Compound, Case, Functional, Result
one Pb atom on free-standing pristine monolayer 1H-MoS2, where it lands, r2SCAN+rVV10, atoms-in-molecules (AIM) charge on Pb 0.35 e; Hirshfeld spin moment of Pb 1.32 Bohr magnetons; total magnetic moment 2 Bohr magnetons; shortest Pb–S interatomic distance 2.63 Å
one Pb atom on free-standing monolayer h-BN with a single N vacancy, where it lands from above, r2SCAN+rVV10, atoms-in-molecules (AIM) charge on Pb 0.14 e; Hirshfeld spin moment of Pb 0.47 Bohr magnetons; total magnetic moment 1 Bohr magnetons; shortest Pb–B interatomic distance 2.35 Å